Simulation summary

Within r2SCAN meta-GGA, an In atom (bonded to 5 O at 2.02 to 2.54 Å) in amorphous In-Ga mixed oxide with a molar In-to-Ga ratio of 1:1 (defect-free, quenched sample 5) (remark: such values missed their lab check, which had only other elements; a learned potential made the glass) is found to have an indium-115 quadrupolar coupling C_Q of -292 MHz and an asymmetry parameter η of the electric field gradient tensor of 0.88. Within r2SCAN meta-GGA, an O vacancy with added N near the interface of amorphous HfO2 on amorphous InGaZn4O7 (0.2 Å into the amorphous HfO2 from interface 1) (remark: one site in one model; includes a wider rearrangement of the stack; the same calculation in HSE06 missed its lab check) is found to have a thermodynamic transition level ε(+4/+2) relative to the valence band maximum of amorphous InGaZn4O7 of 0.84 eV. the reaction Rh(hfac)* + H* → Rh* + Hhfac* on Rh(100) (Hhfac: hexafluoroacetylacetone (enol), hfac: hexafluoroacetylacetonate) was studied in rev-vdW-DF2, where its Rh-O bond length in the transition state (breaking bond) equals 2.62 Å, its O-H bond length in the transition state (forming bond) equals 1.44 Å, its absolute value of the transition-state imaginary frequency, frozen slab equals 988 cm⁻¹, its net Bader charge of the adsorbate at the transition state equals -0.82 e and its ZPE correction to E_a,fwd equals -0.07 eV. A recoiling O atom in InGaZnO4 (layered, Ga/Zn-ordered structure, axes b < a < c, bonded to 1 Ga and 3 In, 182-atom cell at 0 K, kicked along [-0.93 1 -0.13], 51° from pointing at a bonded neighbour, on a line that passes 0.7 Å from the O atom 3.3 Å ahead, one trajectory after a recoil of 20.6 eV) was studied in HSE06 on r²SCAN geometries (remark: not checked against measurements; may be off, as a trajectory didn't conserve energy well), where its trajectory maximum of E_pot − E_pot(perfect crystal) equals 15.97 eV. Interstitial Ar in GaAl7N8 (Cm) (an ordered alloy) was studied in r²SCAN with HSE06 band edges (remark: the carriers may be the host's own; a lower state may be missing), where its zero-phonon line energy E_ZPL for capture of an electron by the defect with charge +1 equals 3.80 eV, its E_rel (e⁻ capture at q = +1) equals 1.06 eV, its mean energy of the phonons coupled to electron capture by a center of charge +1 equals 80 meV, its lower-bound Huang-Rhys factor for capture of an electron by the defect with charge +1 equals 13.1, its classical electron capture barrier for charge state +1 equals 1.79 eV and its PL band width W(300 K) for electron capture by the +1 state equals 0.72 eV. a single Na adatom on Si(111), with one F on each top Si atom was studied in HSE06+D3(BJ)//r²SCAN+rVV10 (remark: the same calculation in r2SCAN+rVV10 missed its lab check on metal adatoms; the program warned about an electronic state; may depend on the cell and k-mesh; an idealized termination), where its E_ads (vs. isolated atom, negative = bound) equals -2.413 eV. Mn(Zn) in ordered Mg0.5Zn0.5Se (P-4m2) (an ordered alloy) was studied in HSE06 hybrid DFT (remark: this method missed its lab check), where its only stable charge state q equals 0.00 e. A Ga atom (with a share of the trapped electrons; neighbours O at 1.91, 1.98 and 1.99 Å; nearest metal Zn at 2.44 Å; 1.62 Å from the defect) at an O vacancy holding one H (charge -1; as H on metal; the missing O was bonded to 1 Ga and 3 Zn; nearest metals Ga at 1.6 Å, Zn at 1.8 Å, Zn at 2.1 Å, Zn at 2.7 Å and Ga at 3.2 Å) in amorphous Ga-Zn mixed oxide with a molar Ga-to-Zn ratio of 1:5 was studied in r2SCAN meta-GGA (remark: a learned potential made the glass; metals trap two of the electrons, and in HSE06 such forms are almost never as stable as charge +1), where its increase in s-electron count within the atomic sphere relative to the same atom without the defect equals 0.13.